Simulation summary

According to HSE06-D3(BJ)//r2SCAN+rVV10, the reaction H* + H* → H2(g) (recombinative desorption) at two bonded surface atoms (Al-H and N-H) on otherwise adsorbate-free AlN(11$\bar{2}$0) surface (1.07 nm² supercell) (remark: not checked against measurements) has a ΔE$_{rxn}$ (separated products) of 0.99 eV, a reaction energy, final state = products on the surface before desorption of 0.72 eV and an E$_{des}$ of the gaseous product of 0.27 eV. At the dielectric-dependent range-separated hybrid r2SCAN level, In_ad on free-standing ML 2H-MoSe$_2$ shows a ground-state charge for electron chemical potential at midgap of 1 e, an upper limit of the stable charge-state range of 1 e and a minimum stable defect charge q$_{min}$ of 0.00 e. At the LAK on r2SCAN geometries level, an O atom (bonded to 1 In and 3 Ga; to 1 In and 2 Ga without the defect; 3.03 Å from the defect) at an O vacancy holding one H (charge -1; as H on metal; the missing O was bonded to 3 Ga; nearest metals Ga at 1.8 Å, Ga at 2.2 Å, Ga at 2.4 Å, Ga at 2.8 Å and Zn at 3.2 Å) in non-crystalline In–Ga–Zn oxide with [In]:[Ga]:[Zn] = 1:4:1 (remark: such values missed their lab check; a learned potential made the glass; it may ionize in a larger cell; metals trap two of the electrons, and in HSE06 such forms are almost never as stable as charge +1) shows a NQCC C_Q for ¹⁷O of 4.95 MHz. According to PBE0-D3(BJ)//ωB97X-D3(BJ), the gas-phase ion-pair formation e⁻ + Nb(SH)2 → Nb(SH)⁺ + SH⁻ + e⁻ (remark: not checked against measurements) has a thermochemical onset at 0 K of 8.51 eV.